Simulation summary

PET-OMat-S (machine-learned potential) predicts that monoclinic Cd2S6SeTeZn6 (Pm) has a bulk modulus of 57 GPa.
SevenNet-0+D3(BJ) (machine-learned potential) gives trigonal GaIn3S2Se2 (P3m1) a bulk modulus of 34 GPa.
MEAM (force field) predicts that orthorhombic CoPt (Pmma) has a bulk modulus of 225 GPa.
DFT-PBEsol predicts that monoclinic Cu2InO4Sc (C2/m) has a bulk modulus of 139 GPa.
MACE-MPA-0 (machine-learned potential) gives rhombohedral ordered InP0.5Sb0.5 (R3m) a bulk modulus of 48 GPa.
DFT-PBEsol gives tetragonal ordered Cd0.5Hg0.5Te (P-4m2) a bulk modulus of 42 GPa.
DFT-PBE gives orthorhombic As2Ga2In3P3 (Imm2) a bulk modulus of 60 GPa.
PET-OMat-S (machine-learned potential) predicts that monoclinic As2MnO8Sn (C2/m) has a bulk modulus of 68 GPa.
MACE-MPA-0 (machine-learned potential) predicts that orthorhombic MgO4SiZn (Imma) has a bulk modulus of 168 GPa.
DFT-PBEsol gives rhombohedral GaIn3P3Sb (R3m) a bulk modulus of 61 GPa.
DFT-PBE predicts that cubic ordered Si0.875Ge0.125 (P-43m) has a bulk modulus of 85 GPa.
MACE-MPA-0 (machine-learned potential) predicts that SiGe3N4O2 (P1) has a bulk modulus of 95 GPa.